DFT results

Al-doped polar orthorhombic ZrO₂ (Pca2₁) with Al on 6.25% of cation sites and charge-compensating vacancies on 1.56% of O sites, (001)-oriented film at +1% biaxial strain, single Zr₃₀Al₂O₆₃ special quasirandom structure by r²SCAN (remark: not checked against measurements) => lattice parameter a 5.329 Å, unit-cell edge b 5.105 Å, unit-cell parameter c 5.053 Å
a-SiN:H with 20 at.% H (Si₄₄N₆₂H₂₆ model), one NH3 molecule, lowest-energy site in one cell, centered 2.23 Å from the nearest atom of the pristine glass, shortest contact N–H 2.13 Å by r2SCAN on r2SCAN+rVV10 geometries (remark: not checked against measurements; the glass is a bond-switching model; for the intact gas, which may also react with the glass) => solution energy E_sol (gas-phase reference, negative = bound) -0.58 eV